Simulation summary

Ca₂RbCsSb₂ (space group P4mm)
functional: PET-OMat-S (machine-learned potential)
bulk modulus: 17 GPa

SiS₂ (space group P4₂/nmc)
functional: PBEsol on HSE06 bands with spin–orbit coupling
electron mobility at 300 K (mean over directions): 200.3 cm²/(V s)
electron mobility at 300 K (in the basal plane): 261.0 cm²/(V s)
electron mobility at 300 K (along c): 78.88 cm²/(V s)
hole mobility at 300 K (mean over directions): 18.46 cm²/(V s)
hole mobility at 300 K (in the basal plane): 27.68 cm²/(V s)
hole mobility at 300 K (along c): 0.005 cm²/(V s)

HfAgSn2 (space group P4/mmm)
functional: r2SCAN+rVV10
density of states within about 0.2 eV of the Fermi level: 0.419 states/eV per atom
mean Fermi velocity: 6.119 10⁵ m/s

Ge₂Si (space group P3m1), -2.25% biaxial strain in the (0001) plane
functional: GFN1-xTB (tight binding)
energy relative to the unstrained cell: 11.95 meV/atom
mean in-plane stress, positive in tension: -3.690 GPa

HgCaBaSb₂ (space group Cmc2₁)
functional: r2SCAN+SOC
remark: doubtful: the gap is so narrow that the bands may be inverted
mean electron mass: 0.13 m_e

In2S3 (space group R-3c), -1% biaxial strain in the (11-20) plane
functional: DFT (PBEsol)
lowest optical phonon at the zone centre (negative if imaginary): 62.30 cm⁻¹

RuMn₂Cr (space group Fm3̄m)
functional: PBEsol+SOC
remark: doubtful
density of states within about 0.2 eV of the Fermi level: 0.617 states/eV per atom
largest spin moment on one atom: 3.240 μB
largest orbital moment on one atom, in size: 0.033 μB

Li5BiF8 (space group C2/m)
functional: DFT (PBEsol)
remark: doubtful: it relaxed to a cell whose proportions differ from the given one's by over 8%; without LO-TO splitting
top optical phonon: 494 cm-1

ScYS₂ (space group P4/mmm)
functional: DFT (PBEsol)
longitudinal speed of sound in a polycrystal: 6.326 km/s
transverse speed of sound in a polycrystal: 3.449 km/s
elastic Debye temperature: 430.4 K

Cr2Ni5Pt (space group I4/mmm)
functional: MACE-MPA-0 (machine-learned potential)
shear modulus (Hill average): 108.6 GPa
Young's modulus (Hill average): 274.2 GPa
highest zone-centre vibration of the computed cell: 274.5 cm⁻¹
energy of mixing from CrPt3 and CrNi3 in the Pm-3m structure: -10.89 meV/atom
Poisson's ratio (Hill average): 0.263
longitudinal speed of sound in a polycrystal: 5.748 km/s

NbHfY₂Si₂ (space group P4̄m2)
functional: hybrid DFT (HSE06)
computed band gap: 0.00 eV

B2 TiCo (space group Pm-3m)
functional: MEAM (force field)
volume: 12.5 Å³/atom